Computed values

At the PBEsol, with HSE06's band energies level, GaGeAsS (P-6m2) (carriers: holes) shows a mobility of holes along the most favourable axis, computed using full matrix elements of 630 cm²/(V s), a mobility of holes parallel to the basal plane of 120 cm²/(V s), a hole mobility parallel to the c axis of a uniaxial crystal of 630 cm²/(V s), a hole weighted mobility μw (mobility × DOS mass^(3/2)) of 120 cm²/(V s), a hole momentum relaxation time of 60 fs and a p-type Seebeck coefficient magnitude predicted by that model for 10¹⁸ carriers/cm³ of 370 μV K⁻¹.
According to PBEsol, with HSE06's band energies, chalcopyrite GaAlP2 (carriers: holes) has a mobility of holes along the most favourable axis, computed using full matrix elements of 170 cm²/(V s), a basal-plane hole mobility (tetragonal, trigonal or hexagonal crystal) of 170 cm²/(V s), a hole mobility parallel to the c axis of a uniaxial crystal of 170 cm²/(V s), a hole weighted mobility μw (mobility × DOS mass^(3/2)) of 200 cm²/(V s), a hole momentum relaxation time of 57 fs and a p-type Seebeck coefficient magnitude predicted by that model for 10¹⁸ carriers/cm³ of 470 μV K⁻¹.
At the PBEsol, with HSE06's band energies level, 1T-HfSe2 (P-3m1, trigonal) (carriers: holes) shows a mobility of holes along the most favourable axis, computed using full matrix elements of 130 cm²/(V s), a basal-plane hole mobility (tetragonal, trigonal or hexagonal crystal) of 130 cm²/(V s), a hole mobility parallel to the c axis of a uniaxial crystal of 54 cm²/(V s), a hole weighted mobility μw (mobility × DOS mass^(3/2)) of 35 cm²/(V s), a hole momentum relaxation time of 22 fs and a p-type Seebeck coefficient magnitude predicted by that model for 10¹⁸ carriers/cm³ of 400 μV K⁻¹.
According to PBEsol, with HSE06's band energies, SiC (Pbam, orthorhombic) (carriers: holes) has a mobility of holes along the most favourable axis, computed using full matrix elements of 540 cm²/(V s), a hole weighted mobility μw (mobility × DOS mass^(3/2)) of 320 cm²/(V s), a hole momentum relaxation time of 140 fs, a p-type Seebeck coefficient magnitude predicted by that model for 10¹⁸ carriers/cm³ of 450 μV K⁻¹, an acoustic-phonon contribution to the hole resistivity, to the nearest 5% of 35 % and a hole density-of-states effective mass (HSE06 bands) of 1.10 m0.